DFT results

We ran DFT-r2SCAN on AgHf2O3(BO3) (P21/c) and found that its crystal density is 8.38 g/cm³, its formation energy with respect to competing phases is 47 meV atom⁻¹ and its cohesive energy is 6.79 eV/atom.